* O vacancy with 2 La occupying the place of 2 neighboring Hf in the interfacial region of amorphous HfO2 on amorphous SiO2, 1.2 Å into the amorphous HfO2 from interface 1: TASK (remark: one site in one model; the glass itself may hold the carrier; the same calculation in HSE06 missed its lab check) transition level above valence band of amorphous HfO2 (-1/-2) 5.28 eV
* O interstitial near the amorphous HfO2/amorphous Al2O3 interface, 1.8 Å into the amorphous HfO2 from interface 1, bonded to 2 Al + 1 O at charge +2, bonded to 4 Al at charge -2: HISS (remark: one site in one model; a metastable level in HSE06; the defect moves or rebonds away from this site; its depth differs with its charge; the same calculation in HSE06 missed its lab check) transition level above valence band of amorphous HfO2 (+2/+1) 1.26 eV